First-principles data

* Ba10CuZn4W5O30 in P-1, no. 2: r2SCAN+U absolute value of the spin moment μS at the Cu site (SOC included) 0.74 Bohr magnetons, total spin magnetization with SOC 1.00 μB per formula unit
* Ba5Al5Sn in P-6m2, no. 187: r2SCAN meta-GGA electronic density of states N(EF) with SO coupling 0.33 per eV per atom
* La4RhSn in C2/c: r2SCAN meta-GGA unscreened Drude plasma energy 2.14 eV, lowest principal unscreened plasma frequency 1.44 eV, lowest plasmon energy 11.84 eV, LSPR quality factor −ε′/ε″ (λ = 633 nm) 0.05, solar energy absorption of an opaque layer 44 %, T_lum (film thickness 10 nm) 25 %
* RbRuTeO6 in P312, no. 149: r2SCAN shifted to the HSE06 gap n(0) 2.02, ε∞ 4.07, n(589 nm) 2.16, double refraction at long wavelengths 0.265, birefringence at a wavelength of 589 nm 0.406, direct absorption edge (α = 1 μm⁻¹) 2.40 eV
* Ti8Cu3Ag in P4/mmm, no. 123: r2SCAN meta-GGA unscreened Drude plasma energy 3.01 eV, lowest principal unscreened plasma frequency 2.35 eV, lowest plasmon energy 14.64 eV, LSPR quality factor −ε′/ε″ (λ = 633 nm) 0.05, solar energy absorption of an opaque layer 40 %, T_lum (film thickness 10 nm) 16 %
* Rh5Ga2Si in Pbam, no. 55: r2SCAN meta-GGA imaginary part of the interband dielectric function at 3 eV 13, imaginary part of the interband dielectric function at 5 eV 7.0
* LiTlO in Pmmn, no. 59: r2SCAN+rVV10 shifted to the HSE06 gap calculated absorption onset energy minus bandgap 0.41 eV, direct absorption edge (α = 10 μm⁻¹) 2.06 eV, theoretical maximum power conversion efficiency of a 0.5 μm thick solar cell from direct absorption 20.4 %
* Sc5Ir4Zn in P4/mmm: r2SCAN meta-GGA elastic constant C11 254 GPa, elastic constant C12 104 GPa, elastic constant C13 102 GPa, elastic constant C33 216 GPa, elastic constant C44 87.4 GPa, elastic constant C66 82.6 GPa
* TaVGeC in P63mc: r2SCAN meta-GGA modulus of rigidity 107 GPa, elastic modulus 274 GPa, ν 0.28, volumetric mass density 10.1 g/cc, bulk modulus (K) 206 GPa, A^U 0.83
* PbBi2TeO8 in Cmmm, no. 65: r2SCAN meta-GGA ⟨q_Bader⟩(Pb) 2.10 e, ⟨q_Bader⟩(Bi) 2.07 e, ⟨q_Bader⟩(Te) 3.38 e, ⟨q_Bader⟩(O) -1.20 e
* K2Ac2Hf3O10 in I4/mmm, no. 139: r2SCAN + SOC spin splitting of the valence band 0.00 meV, coefficient α of the SOC-induced valence-band spin splitting 0.00 eV Å, conduction-band spin splitting 0.00 meV, conduction-band spin-splitting coefficient α 0.00 eV Å
* Hf2SnN in R3m, no. 160: r2SCAN meta-GGA main component Vzz of the EFG tensor at Sn -24.8 ×10²¹ V/m², asymmetry parameter of the electric field gradient at Sn 0.00, main component Vzz of the EFG tensor at N -0.46 ×10²¹ V/m², asymmetry parameter of the electric field gradient at N 0.00, size of the N NMR quadrupolar coupling CQ 0.230 MHz, highest pure quadrupole resonance frequency of nitrogen 0.172 MHz